{"formula": "β-silicon nitride", "case": "Oᵢ center, charge 0, Cs symmetry, atom: the defect's O, with 1 N and 1 Si as neighbours", "xc": "r2SCAN", "single-atom (Einstein) wavenumber (stiffest axis, with all other atoms held) [cm-1]": 642, "single-atom (Einstein) wavenumber (middle axis, with all other atoms held) [cm-1]": 492, "single-atom (Einstein) wavenumber (softest axis, with all other atoms held) [cm-1]": 314}
{"formula": "monoclinic ZrO2", "sg": "P21/c", "case": "N on O's site, charge -1, at a 4-fold site of O, C1 symmetry, atom: the defect's N, with 4 Zr and 1 O as neighbours", "xc": "RPBE at r²SCAN's lattice", "single-atom (Einstein) wavenumber (stiffest axis, with all other atoms held) [cm-1]": 634}
{"formula": "4H-silicon carbide", "sg": "No. 186", "case": "Nᵢ–Cl_C pair, 4H polytype, charge -1, Cs symmetry, atom: the defect's N, with 3 Si and 1 Cl as neighbours", "xc": "PBEsol at r²SCAN's lattice", "remark": "further local modes may be missing", "single-atom (Einstein) wavenumber (stiffest axis, with all other atoms held) [cm-1]": 704}
{"formula": "monoclinic HfO2", "sg": "P21/c", "case": "interstitial H next to interstitial H, charge 0, C1 symmetry, atom: the other of the defect's two H, with 1 H and 2 Hf as neighbours", "xc": "r2SCAN", "single-atom (Einstein) wavenumber (stiffest axis, with all other atoms held) [cm-1]": 3066, "single-atom (Einstein) wavenumber (middle axis, with all other atoms held) [cm-1]": 1228, "single-atom (Einstein) wavenumber (softest axis, with all other atoms held) [cm-1]": 644}
{"formula": "cubic indium phosphide", "sg": "No. 216", "case": "Hᵢ–Be_In pair, charge 0, C3v symmetry, atom: the defect's H, with 1 P as neighbours", "xc": "r2SCAN", "remark": "further local modes may be missing", "single-atom (Einstein) wavenumber (stiffest axis, with all other atoms held) [cm-1]": 2293, "single-atom (Einstein) wavenumber (middle axis, with all other atoms held) [cm-1]": 487, "single-atom (Einstein) wavenumber (softest axis, with all other atoms held) [cm-1]": 483}
{"formula": "InGaZnO4", "sg": "P2/m", "case": "Al on Ga's site next to interstitial O, Ga and Zn ordered in rows, charge +1, C1 but nearly Cs symmetry, atom: the defect's O, with 1 O and 2 In as neighbours", "xc": "r2SCAN", "remark": "a nearby empty level may soften the modes too much", "single-atom (Einstein) wavenumber (stiffest axis, with all other atoms held) [cm-1]": 790, "single-atom (Einstein) wavenumber (middle axis, with all other atoms held) [cm-1]": 342, "single-atom (Einstein) wavenumber (softest axis, with all other atoms held) [cm-1]": 280}
{"formula": "wurtzite aluminum nitride", "case": "Hᵢ–B_Al pair, charge -1, Cs symmetry, atom: the defect's B, with 1 H and 3 N as neighbours", "xc": "r2SCAN", "single-atom (Einstein) wavenumber (stiffest axis, with all other atoms held) [cm-1]": 854, "single-atom (Einstein) wavenumber (middle axis, with all other atoms held) [cm-1]": 656, "single-atom (Einstein) wavenumber (softest axis, with all other atoms held) [cm-1]": 652}
{"formula": "alpha-quartz SiO2", "sg": "P3221", "case": "N on O's site next to P on Si's site, charge 0, C1 symmetry, atom: the defect's N, with 1 P and 1 Si as neighbours", "xc": "r2SCAN", "single-atom (Einstein) wavenumber (stiffest axis, with all other atoms held) [cm-1]": 1262, "single-atom (Einstein) wavenumber (middle axis, with all other atoms held) [cm-1]": 510, "single-atom (Einstein) wavenumber (softest axis, with all other atoms held) [cm-1]": 341}
{"formula": "wurtzite gallium nitride", "sg": "No. 186", "case": "Hᵢ center, charge +1, C3v symmetry, atom: the defect's H, with 1 N and 1 Ga as neighbours", "xc": "r2SCAN", "single-atom (Einstein) wavenumber (stiffest axis, with all other atoms held) [cm-1]": 3467, "single-atom (Einstein) wavenumber (middle axis, with all other atoms held) [cm-1]": 573, "single-atom (Einstein) wavenumber (softest axis, with all other atoms held) [cm-1]": 571}
{"formula": "diamond-cubic germanium", "case": "Si_Ge center, at the measured lattice, charge 0, Td symmetry, atom: the defect's Si, with 4 Ge as neighbours", "xc": "r2SCAN", "single-atom (Einstein) wavenumber (stiffest axis, with all other atoms held) [cm-1]": 349, "single-atom (Einstein) wavenumber (middle axis, with all other atoms held) [cm-1]": 349, "single-atom (Einstein) wavenumber (softest axis, with all other atoms held) [cm-1]": 348}
{"formula": "diamond cubic Si", "sg": "Fd-3m", "case": "C on Si's site next to interstitial C, charge 0, D2d symmetry, atom: one of the defect's two C, with 1 C and 2 Si as neighbours", "xc": "r2SCAN", "remark": "the ground state's spin is unsure", "single-atom (Einstein) wavenumber (stiffest axis, with all other atoms held) [cm-1]": 870, "single-atom (Einstein) wavenumber (middle axis, with all other atoms held) [cm-1]": 678, "single-atom (Einstein) wavenumber (softest axis, with all other atoms held) [cm-1]": 350}
{"formula": "β-Ga2O3", "sg": "C2/m", "case": "Al on Ga's site next to interstitial H, charge +1, at a 6-fold site of Ga, Cs symmetry, atom: the defect's Al, with 6 O as neighbours", "xc": "r2SCAN", "single-atom (Einstein) wavenumber (stiffest axis, with all other atoms held) [cm-1]": 438, "single-atom (Einstein) wavenumber (middle axis, with all other atoms held) [cm-1]": 423, "single-atom (Einstein) wavenumber (softest axis, with all other atoms held) [cm-1]": 400}